Crystal & Symmetry & Functional & Remark & ω_max(Γ) [cm-1] \\
\hline
LiTaIrAl & #216 & DFT (PBEsol) & without LO-TO splitting & 457 \\
RhCo8 & I4/mmm & DFT (PBEsol) & without LO-TO splitting & 283 \\
CuAuSn & #216 & PET-MAD-S 1.6 (machine-learned potential) & without LO-TO splitting & 179 \\
Zr3GaN & #63 & MACE-MPA-0 (machine-learned potential) & without LO-TO splitting & 431 \\